Computed values

| Formula | Symmetry | System | Theory | Remark | Result |
|---|---|---|---|---|---|
| Ag₄CuZn₅ | P4/mmm, no. 123 | (110) face, 4.2 Å thick film | PBEsol | - | work function φ 4.51 eV |
| Y2Sc5N7 | C2/m | (001) surface, 14.3 Å film | HSE06 | - | calculated minimum direct energy gap 1.451 eV |
| Ag₅Ba₃ | Cmcm, no. 63 | - | PBEsol | - | lowest optical phonon frequency at Γ (imaginary shown as negative) 25.67 1/cm |
| Au₆ScZr₂ | C2/m, no. 12 | (010) face, 15.3 Å thick film | r²SCAN | - | specific surface energy 1.03 J/m^2 |
| O₄Rb₃Tc | I4̄2m, no. 121 | - | HSE06 | - | calculated electronic band gap 2.26 eV |
| ordered Cd₀.₂₅Zn₀.₅Hg₀.₂₅Se₀.₇₅Te₀.₂₅ | Cm, no. 8 | - | SCAN0 | doubtful: it includes the strain energy of another functional's geometry | excess enthalpy over a mechanical mixture of R3m CdHg₃Se₃Te and R3m CdZn₃Se₃Te 0.753 meV/atom |
| S₂SeZn₃ | Cmc2₁, no. 36 | - | PBEsol | - | average volume per atom 20.2 Å3/atom |
| Ag₃Pt₂ | R3̄m, no. 166 | (101̄1) face, 4.8 Å thick film | HSE12s | doubtful: it includes the strain energy of another functional's geometry | specific surface energy 1.34 J/m^2 |